Computed values

We ran DFT (r2SCAN) on Al at a Si site of the [001] Σ5 (210) symmetric tilt grain boundary in C1 (CaF2-type) NiSi2 (replacing silicon 2.4 Å from the grain-boundary plane, one solute atom for every 1.30 nm²) (remark: not checked against measurements) and found that its segregation energy E_seg (zero: solute substituting in bulk NiSi2, negative: bound) is 0.10 eV.